Within rev-vdW-DF2, Al(CH3)Cp adsorbed on Al/Ir-terminated IrAl(110) is found to have a shortest Al–Ir bond length between adsorbate and surface of 2.54 Å, a shortest aluminum-aluminum bond from adsorbate to surface of 2.57 Å, a shortest C–Ir bond length between adsorbate and surface of 2.22 Å, a shortest C–Al bond length between adsorbate and surface of 2.27 Å, a longest intra-adsorbate Al-C bond length of 2.23 Å and a longest C-C bond length in the adsorbate of 1.52 Å.